Calculated properties

Within CCSD(T)//ωB97X-D3(BJ), the gas-phase dissociation InH2(OSiMe3) → InH(OSiMe3) + H (remark: not checked against measurements) is found to have a bond strength (BDE, 0 K) of 2.94 eV. the gas-phase dissociation GeCl2(NEtMe) → GeCl(NEtMe) + Cl was studied in PBE0-D3(BJ)//ωB97X-D3(BJ) (remark: not checked against measurements), where its bond strength (BDE, 0 K) equals 2.11 eV. vapor-phase GaH3(OH2) splitting into neutral GaH3 and H2O fragments was studied in r²SCAN-D4//ωB97X-D3(BJ) (remark: not checked against measurements), where its bond strength (BDE, 0 K) equals 0.52 eV. Within B2GP-PLYP-D3(BJ)//ωB97X-D3(BJ), the gas-phase dissociation 1,3-C4H6 → CH2CHCHCH + H (parent molecule: 1,3-butadiene) (remark: not checked against measurements) is found to have a bond strength (BDE, 0 K) of 4.74 eV. vapor-phase RuCl(CO)4 splitting into neutral RuCl(CO)3 and CO fragments was studied in r²SCAN-D4//ωB97X-D3(BJ) (remark: not checked against measurements), where its bond strength (BDE, 0 K) equals 1.28 eV. the gas-phase dissociation BH(NMe2) → BH + NMe2 was studied in PBE0-D3(BJ)//ωB97X-D3(BJ) (remark: not checked against measurements), where its bond strength (BDE, 0 K) equals 4.90 eV. Within PBE0-D3(BJ)//ωB97X-D3(BJ), the gas-phase dissociation NiCp(allyl) → NiCp + allyl (remark: not checked against measurements) is found to have a bond strength (BDE, 0 K) of 2.89 eV. Within PBE0-D3(BJ)//ωB97X-D3(BJ), the SiH2Cl + H channel of gas-phase SiH3Cl dissociation (remark: not checked against measurements) is found to have a bond strength (BDE, 0 K) of 3.69 eV. Within ωB97M-V//ωB97X-D3(BJ), the splitting of FeI(g) into atomic iron and atomic iodine (remark: not checked against measurements; includes a large, rough spin-orbit shift; a ground state's spin is unsure) is found to have a bond strength (BDE, 0 K) of 1.94 eV.